compound & system & theory & remark & Si 2p core-level shift with respect to the mean binding energy in the interior of a-Si$_3$N$_4$ without the defect [eV] & Si 2p core-level shift in the initial-state approximation, relative to the average for atoms inside the amorphous Si$_3$N$_4$ in the absence of the defect [eV] & ΔBE(Si 2p), final-state component, w.r.t. avg. BE inside defect-free a-Si$_3$N$_4$ [eV] \\
\hline
Si3N4 on the polar faces of GaN & Si atom (bonded to 2 N at 1.64 to 1.66 Å and 1 Si at 2.26 Å; 1.7 Å from the defect's centre; 4.6 Å into the amorphous Si3N4 from the interface at the Ga face (0001) of GaN) at an N vacancy (charge +1; 5.1 Å into the amorphous Si3N4 from the interface at the Ga face (0001) of GaN) in a stack & PBEsol ΔSCF on HSE06 geometries & atoms' shifts narrowly missed their lab check; one small model of the interface; includes a wider rearrangement of the stack; atoms move off their sites; a lower structure may be missing; the frozen core made Si's shifts 12% too large in test molecules & -0.37 & 0.19 & -0.56 \\